Simulation summary

The band of the rock of CH3 bonded to C (the lower in wavenumber of 2 such; 2 modes per cell) at the reacting site after the step O-H* + Hf(MeCp)2Me(OMe) → O-Hf(MeCp)2Me* + MeOH on alpha-cristobalite SiO2 (101) surface carrying 4.9 × 10¹⁴ single silanols/cm² (1.6 nm² cell) was studied in r2SCAN+rVV10 (remark: such values missed their lab check in r2SCAN+rVV10; the product may have lower forms), where its intensity-weighted average harmonic wavenumber equals 989 cm⁻¹ and its harmonic frequency with H replaced by D equals 779 cm⁻¹.